{"compound": "Ba2SrCaTi4O12", "space_group": "Imm2", "method": "DFT (PBE)", "m_e* [m_0]": 0.62}
{"compound": "Y3Ag2", "space_group": "P4/mbm", "method": "MACE-MPA-0 (machine-learned potential)", "Hill-averaged shear modulus G_H [GPa]": 8.67, "Young's modulus (Voigt–Reuss–Hill average) [GPa]": 24.55, "elastic stiffness c11 [GPa]": 57.46, "elastic stiffness c12 [GPa]": 55.73, "elastic stiffness c13 [GPa]": 40.65, "elastic stiffness c33 [GPa]": 55.55}
{"compound": "RbNaF2", "space_group": "P4/mmm", "method": "PET-MAD-S 1.6 (machine-learned potential)", "E_f [eV/atom]": -2.76}
{"compound": "CdPb3O4", "space_group": "P4mm", "method": "DFT-LDA", "m_e* [m_0]": 0.49}